First-principles data

According to HSE06, an Au substitutional on Hf in monoclinic hafnium oxide (lowest-energy configuration for each charge state) (remark: the supercell may bias an open shell's anisotropy; not checked against measurements) has a P_min (q = +2, E_F at VBM), lowest principal value of the elastic dipole tensor P_ij (P > 0 for expansion) of -7.8 eV, an intermediate principal value of the elastic dipole tensor (positive = expansive) for charge state +2, Fermi level at the VBM of 4.4 eV and a largest principal elastic dipole component, q = +2, Fermi level referenced to and set at the VBM (positive sign for lattice dilation) of 7.4 eV.
At the HSEsol level, a Hf substitutional on Ge in alpha-quartz germanium dioxide in P3_121, no. 152 (lowest-energy configuration for each charge state) (remark: the supercell may bias an open shell's anisotropy; not checked against measurements) shows a P_min (q = +1, E_F at VBM), lowest principal value of the elastic dipole tensor P_ij (P > 0 for expansion) of 0.1 eV, an intermediate principal value of the elastic dipole tensor (positive = expansive) for charge state +1, Fermi level at the VBM of 1.8 eV and a largest principal elastic dipole component, q = +1, Fermi level referenced to and set at the VBM (positive sign for lattice dilation) of 7.3 eV.
According to HSE06, interstitial F next to interstitial F in wurtzite GaN in P63mc (in its lowest form at each charge) (remark: not checked against measurements) has a P_min (q = -1, E_F at VBM), lowest principal value of the elastic dipole tensor P_ij (P > 0 for expansion) of 13.3 eV, an intermediate principal value of the elastic dipole tensor (positive = expansive) for charge state -1, Fermi level at the VBM of 14.6 eV and a largest principal elastic dipole component, q = -1, Fermi level referenced to and set at the VBM (positive sign for lattice dilation) of 31.7 eV.
At the r2SCAN level, the H-B pair (H_i–B_Si) in 4H-silicon carbide (lowest-energy configuration for each charge state) (remark: not checked against measurements) shows a P_min (q = -1, E_F at VBM), lowest principal value of the elastic dipole tensor P_ij (P > 0 for expansion) of -8.8 eV, an intermediate principal value of the elastic dipole tensor (positive = expansive) for charge state -1, Fermi level at the VBM of -8.8 eV and a largest principal elastic dipole component, q = -1, Fermi level referenced to and set at the VBM (positive sign for lattice dilation) of 15.4 eV.